Computed values

tetragonal Ca-Mg-In compound CaMg15In4 (space group No. 123) by DFT-r2SCAN => bare plasma frequency ω_pl 5.48 eV, v_F,rms 7.71 ×10⁵ m/s, resistivity–mean free path product (ρλ) 13.4 ×10⁻¹⁶ Ω m², minimum plasma frequency 4.57 eV, largest principal value of ω_p 5.88 eV, ρλ product along the best axis 12.0 ×10⁻¹⁶ Ω m²
ScNiIn5 (space group P4/mmm) by DFT-r2SCAN => interband part of Im ε(ω) at a photon energy of 3 eV 19, interband part of Im ε(ω) at a photon energy of 5 eV 8.0
monoclinic lithium silver fluoride LiAgF4 (space group No. 12) by DFT-r2SCAN => hole band mass in a direction inclined at 5° to [001] 1.3 m₀, hole effective mass along b 5.9 m₀, hole effective mass at 5° from the normal to the bc plane 22 m₀
SrAuSn (space group Pnma) by DFT-r2SCAN => wavelength of the reflectance dip 720 nm, reflectance at the dip 43 %
Ca2Pd3AuAs4 (space group P-4m2) by DFT-r2SCAN => minimum Pd–As interatomic distance 2.43 Å, minimum Au–As interatomic distance 2.62 Å, minimum Ca–As interatomic distance 3.29 Å
tetragonal Y-Ir-Au-Ga compound Y2IrAu3Ga4 (space group No. 115) by DFT-r2SCAN => formation enthalpy -0.68 eV atom⁻¹
orthorhombic lanthanum gold silicide LaAu5Si2 (space group No. 71) by DFT-r2SCAN => width of the hyperbolic region 0.00 eV, mean imaginary part of the interband dielectric function from 800 to 2500 nm 29
monoclinic C4H8ClCuOS (space group No. 14) by r²SCAN+rVV10 => m*_h,∥c 3.6 m₀, hole effective mass along b 11 m₀
hexagonal Pd2Ge by DFT-r2SCAN => formation enthalpy -0.52 eV atom⁻¹
orthorhombic scandium ruthenium silicide ScRuSi2 (space group No. 62) by DFT-r2SCAN => formation enthalpy -0.79 eV atom⁻¹
monoclinic Mn-Ga compound Mn5Ga6 (space group No. 12) by DFT-r2SCAN => number of 3d electrons per manganese atom in filled states 5.7, mean energy of the filled manganese 3d states measured from the Fermi level -2.61 eV, number of 4s electrons per gallium atom in filled states 1.2, mean energy of the filled gallium 4s states measured from the Fermi level -6.93 eV, number of 4p electrons per gallium atom in filled states 2.4, mean energy of the filled gallium 4p states measured from the Fermi level -3.64 eV
rhombohedral yttrium indium selenide Y2InSe (space group No. 166) by r²SCAN+rVV10 => G 34.8 GPa, tensile modulus 89.4 GPa, Poisson's ratio ν 0.28, density ρ 5.86 g/cm³, incompressibility K 68.7 GPa, universal elastic anisotropy index 3.6
hexagonal YSnO2N (space group No. 185) by r²SCAN shifted to the HSE06 gap => long-wavelength limit of the optical refractive index n_∞ 2.11, high-frequency dielectric constant 4.47, real refractive index (589 nm) 2.18, Δn (long-wavelength limit) 0.061, Δn(589 nm) 0.069, Abbe number V_d 22
Co3Mn3Sn2O16 (space group Cm) by r²SCAN+U => effective electron mass in the b direction 4.4 m₀, conduction-band effective mass at 9° from the normal to the (001) plane 48 m₀
hexagonal zirconium gallium antimonide Zr5GaSb3 (space group No. 193) by DFT-r2SCAN => CIE L* 76, redness (a*) 2, CIE b* 6, chroma in the CIE L*a*b* colour space 6
orthorhombic tantalum niobium carbide TaNb3C4 (space group No. 65) by DFT-r2SCAN => small-sphere absorption in water over the 400–700 nm range 22 μm²/μm³, small-sphere absorption in water over the 700–1350 nm range 5.5 μm²/μm³
rhombohedral CaGeTe2 (space group No. 166) by r²SCAN with spin–orbit coupling => valence-band spin splitting 0.00 meV, k-linear spin-splitting coefficient of the valence band 0.00 eV Å, split-off gap in the conduction band 0.20 eV, SOC-induced conduction-band spin splitting 0.00 meV, CB spin-splitting coefficient α 0.00 eV Å
monoclinic Pd-Au-In compound Pd6AuIn (space group No. 12) by DFT-r2SCAN => R(450 nm) 56 %, R(550 nm) 60 %, R(633 nm) 65 %, R(650 nm) 65 %
YRuPd2B (space group P4/mmm) by DFT-r2SCAN => R(450 nm) 53 %, R(550 nm) 56 %, R(633 nm) 52 %, R(650 nm) 51 %
orthorhombic Cu2HgGeTe2S2 (space group No. 42) by DFT-r2SCAN => elastic tensor component C11 88.2 GPa, elastic tensor component C12 28.2 GPa, elastic tensor component C13 50.9 GPa, elastic tensor component C22 108 GPa, elastic tensor component C23 45.8 GPa, elastic tensor component C33 77.6 GPa
tetragonal Ba-Mg-Zn-Ga compound Ba2MgZn4Ga3 (space group No. 115) by DFT-r2SCAN => average volume of barium atoms by Bader partitioning 26.8 Å3, average volume of magnesium atoms by Bader partitioning 9.0 Å3, average volume of zinc atoms by Bader partitioning 22.8 Å3, average volume of gallium atoms by Bader partitioning 24.3 Å3
monoclinic calcium rhodium fluoride Ca2RhF8 (space group No. 12) by DFT-r2SCAN => bulk modulus B 72 GPa
monoclinic P4O8 (space group No. 15) by r²SCAN+rVV10 => average volume of phosphorus atoms by Bader partitioning 8.3 Å3, average volume of oxygen atoms by Bader partitioning 15.7 Å3
orthorhombic ZnGeAsP (space group No. 24) by DFT-r2SCAN => number of 3d electrons per zinc atom in filled states 10, VBM-referenced center of mass of the occupied Zn 3d partial DOS -7.03 eV, number of 4s electrons per germanium atom in filled states 1.3, VBM-referenced center of mass of the occupied Ge 4s partial DOS -9.82 eV, number of 4p electrons per germanium atom in filled states 2.4, number of 4s electrons per arsenic atom in filled states 1.7
orthorhombic Ag-Au-Zn compound AgAu2Zn8 (space group No. 71) by DFT-r2SCAN => elastic tensor component C44 57.2 GPa, elastic tensor component C55 53.4 GPa, elastic tensor component C66 32.1 GPa
CsKCuAs (space group P21/m) by DFT-HSE06 => calculated bandgap 1.44 eV
monoclinic C12H14Cl2N4Pd2 (space group No. 14) by r²SCAN+rVV10 => Cl-site V_zz 9.79 ×10²¹ V/m², Cl-site field-gradient asymmetry parameter 0.34, absolute value of the nuclear quadrupole coupling constant of chlorine 19.3 MHz, highest zero-field quadrupole resonance frequency of the Cl nuclei 9.86 MHz
triclinic B8P4Br6 (space group No. 2) by r²SCAN+rVV10 => electron effective mass m_e* at 10° to [01−1] 1.3 m₀, electron effective mass m_e* at 4° to [011] 4.7 m₀, CB effective mass m_e* at 4° from the a* direction 31 m₀
monoclinic Cd2SbP2I (space group No. 15) by r²SCAN+rVV10 => mean Bader charge on cadmium atoms 0.62 e, mean Bader charge on antimony atoms 0.27 e, mean Bader charge on phosphorus atoms -0.48 e, mean Bader charge on iodine atoms -0.55 e
RbKZn2Cl6 (space group C2/c) by r²SCAN+rVV10 => number of 4p electrons per rubidium atom in filled states 6.0, VBM-referenced center of mass of the occupied Rb 4p partial DOS -8.48 eV, number of 3p electrons per potassium atom in filled states 6.0, VBM-referenced center of mass of the occupied K 3p partial DOS -11.35 eV, number of 3d electrons per zinc atom in filled states 10, VBM-referenced center of mass of the occupied Zn 3d partial DOS -4.77 eV
monoclinic cerium actinium cobalt oxide CeAc2CoO6 (space group No. 14) by DFT-HSE06 => calculated bandgap 3.28 eV
GdInTeSe (space group R3m) by DFT-HSE06 => calculated smallest direct band-gap energy E_g,dir 0.74 eV, calculated band gap with SOC 0.70 eV